Computed values

At the DFT (r2SCAN) level, Sr$_3$Ca$_3$As$_4$Sb$_2$ (P$\bar{6}$2m) shows a theoretical density of 4.145 g/cm^3, a mean NN distance of 2.891 angstrom, a cell length a of 8.233 angstrom, a lattice constant c of 6.322 angstrom and a mean first-shell distance ⟨R⟩ for the Sb site of 2.874 angstrom. According to hybrid DFT (HSE06), Li$_2$PtBr$_6$ (Fm$\bar{3}$m) has a theoretical density of 4.355 g/cm^3, a mean NN distance of 2.708 angstrom, a cell length a of 10.16 angstrom and a mean first-shell distance ⟨R⟩ for the Br site of 2.455 angstrom. According to DFT (PBEsol), HgMoF$_6$ (R$\bar{3}$) has a theoretical density of 4.318 g/cm^3, a mean NN distance of 2.022 angstrom, a cell length a of 5.720 angstrom, a lattice constant c of 16.72 angstrom and an average nearest-neighbor distance at the 6-coordinate Hg site of 3.316 angstrom. According to DFT (r2SCAN), HfOS (hafnium oxysulfide) (P2$_1$3) (under uniaxial strain of -1.5% in the [001] direction) has a theoretical density of 8.255 g/cm^3, a mean NN distance of 2.235 angstrom, a min. Hf–1NN distance of 2.068 angstrom, a longest Hf bond length in the first coordination shell of 2.078 angstrom and a mean lateral strain ε$_{lat}$ of 0.481 %.